{"formula": "gaseous SiH3(SiMe3)", "case": "name: (trimethylsilyl)silane", "xc": "r2SCAN-D4//ωB97X-D3(BJ)", "remark": "this method's mean absolute error is over its lab check's limit", "VIE [eV]": 9.24}
{"formula": "gaseous Mo(OH)2", "case": "name: dihydroxomolybdenum", "xc": "PBE0-D3(BJ)//ωB97X-D3(BJ)", "remark": "not checked against measurements", "VIE [eV]": 7.92, "adiabatic IE [eV]": 7.08, "electron affinity (vertical) [eV]": 0.48, "electron affinity E(optimized neutral) − E(optimized anion) [eV]": 0.59, "vertical detachment energy of the anion [eV]": 0.67}
{"formula": "gaseous BBr3", "case": "name: boron tribromide", "xc": "r2SCAN-D4//ωB97X-D3(BJ)", "remark": "this method's mean absolute error is over its lab check's limit", "VIE [eV]": 10.01}
{"formula": "gaseous ReBr5", "case": "name: rhenium pentabromide", "xc": "ωB97M-V//ωB97X-D3(BJ)", "remark": "not checked against measurements; far from the other functionals", "VIE [eV]": 9.22, "adiabatic IE [eV]": 9.18, "electron affinity E(optimized neutral) − E(optimized anion) [eV]": 4.09, "vertical detachment energy of the anion [eV]": 4.59}
{"formula": "gaseous GaF3(C2H4)", "case": "name: (ethylene)trifluorogallium", "xc": "r2SCAN-D4//ωB97X-D3(BJ)", "remark": "not checked against measurements", "VIE [eV]": 11.73, "adiabatic ionization potential (cation consists of loosely bound fragments) [eV]": 10.34, "EA_ad (rearranged anion structure) [eV]": 2.00, "VDE of the anion after isomerisation [eV]": 3.27}
{"formula": "gaseous Zr(NMe2)(OH)", "case": "name: (dimethylamido)(hydroxo)zirconium", "xc": "ωB97M-V//ωB97X-D3(BJ)", "remark": "not checked against measurements; a ground state's spin is unsure; spin-contaminated", "VIE [eV]": 5.91, "adiabatic IE [eV]": 5.66, "electron affinity (vertical) [eV]": 0.27, "electron affinity E(optimized neutral) − E(optimized anion) [eV]": 0.47}
{"formula": "gaseous AlH2(SiMe3)", "case": "name: dihydrido(trimethylsilyl)aluminium", "xc": "CCSD(T)//ωB97X-D3(BJ)", "remark": "not checked against measurements", "VIE [eV]": 8.88, "adiabatic IE [eV]": 8.02, "electron affinity (vertical) [eV]": 0.42, "electron affinity E(optimized neutral) − E(optimized anion) [eV]": 0.69, "vertical detachment energy of the anion [eV]": 1.22}
{"formula": "gaseous CoF(CO)3", "case": "name: tricarbonylfluorocobalt", "xc": "ωB97M-V//ωB97X-D3(BJ)", "remark": "not checked against measurements; a ground state's spin is unsure", "VIE [eV]": 8.72, "adiabatic IE [eV]": 8.00, "electron affinity E(optimized neutral) − E(optimized anion) [eV]": 1.37}
{"formula": "gaseous Pt(C2H4)(CO)3", "case": "name: tricarbonyl(ethylene)platinum", "xc": "B2GP-PLYP-D3(BJ)//ωB97X-D3(BJ)", "remark": "not checked against measurements", "VIE [eV]": 8.73, "adiabatic IE [eV]": 7.93, "adiabatic electron affinity (anion is a weakly bound complex of fragments) [eV]": 1.02, "vertical detachment energy of the anion (weakly bound fragments) [eV]": 1.45}
{"formula": "gaseous ScH(OMe)2", "case": "name: hydridodimethoxoscandium", "xc": "B2GP-PLYP-D3(BJ)//ωB97X-D3(BJ)", "remark": "not checked against measurements", "VIE [eV]": 9.20, "adiabatic IE [eV]": 8.53, "electron affinity (vertical) [eV]": 0.12, "electron affinity E(optimized neutral) − E(optimized anion) [eV]": 0.33, "vertical detachment energy of the anion [eV]": 0.54}
{"formula": "gaseous CClI3", "case": "name: chlorotriiodomethane", "xc": "r2SCAN-D4//ωB97X-D3(BJ)", "remark": "this method's mean absolute error is over its lab check's limit", "VIE [eV]": 8.65}
{"formula": "gaseous PBr3", "case": "name: phosphorus tribromide", "xc": "r2SCAN-D4//ωB97X-D3(BJ)", "remark": "this method's mean absolute error is over its lab check's limit", "VIE [eV]": 9.59}